Al2Ca3Si2 (C2/m)
functional: GAM
D(E) averaged from about 0.4 eV below to about 0.4 eV above E_F: 0.348 states/eV per atom